DFT-r2SCAN run on Co-Pd compound Co2Pd3 (space group #166), (10-11) slab, 6.9 Å film finished: surface energy = 1.8 J/m²
DFT-PBEsol run on In4Al2B2Sb5As3 (space group #44) (remark: doubtful: the cell and its end members may not have kept one structure) finished: energy of mixing from In2AlBAs4 and In2AlBSb4 in the Amm2 structure = 56.42 meV/atom
DFT-r2SCAN run on Y-Mn-Sn compound Y6MnSn2, thin film exposing the (10-10) face, about 14 Å thick (on the ordered crystal's own axes), with Pb for the outermost Sn finished: net magnetic moment = 0.0 μB per atom
DFT-r2SCAN run on scandium monotelluride (space group #194), Na-on-Sc substitution, substituted fraction x = 1/16 finished: lattice constant a = 4.146 Å, lattice constant c = 13.80 Å, mean distance from the doped site to its 6 nearest neighbours = 3.001 Å, change in volume per atom = 1.090 %
r2SCAN+SOC run on Pd3Te2Se2 (space group #8) finished: density of states within about 0.4 eV of the Fermi level = 0.488 states/eV per atom
DD-PBE0 run on Ca3MgO8 (space group R-3) finished: calculated band gap = 7.0 eV
DFT-r2SCAN run on cesium mercury gallium selenide CsHg2GaSe4 (space group #23), (001) slab, 13.7 Å film finished: ionization potential = 5.7 eV
DFT-HSE06 run on LiSr4Bi3O12 (space group Im-3m) finished: mean electron effective mass = 0.35 electron masses